Simulation summary

1. ZrNbW4Cr2N4 [No. 107], -1.2% uniaxial strain parallel to [001]: PBEsol atomic volume 11.5 Å^3/atom
2. Zr4VGe3 [No. 140]: vdW-DF3-opt1 atomic volume 17.8 Å^3/atom
3. Cs2Cu2HfSe4 [No. 1]: r2SCAN atomic volume 30.2 Å^3/atom
4. K4CdAsP [No. 160]: r2SCAN atomic volume 37.3 Å^3/atom
5. Lu3ScO6 [No. 148]: SevenNet-0 (machine-learned potential) atomic volume 13.5 Å^3/atom
6. Ge7SSe5Te [No. 160]: PET-OMAD-S (machine-learned potential) atomic volume 22.2 Å^3/atom
7. SrRuSe3 [Pnma]: r2SCAN atomic volume 22.5 Å^3/atom
8. NaLa2O3H [No. 71]: PBEsol atomic volume 13.5 Å^3/atom